Calculations on MoAs<sub>2</sub> (No. 12) (under +1.8% shear between [001] and [010]) with DFT-r2SCAN yield an average distance from each atom to its closest neighbor of 2.541 Å, a shortest bond length from As to its first coordination sphere of 2.439 Å and a distance from As to its farthest first-shell neighbor of 2.954 Å.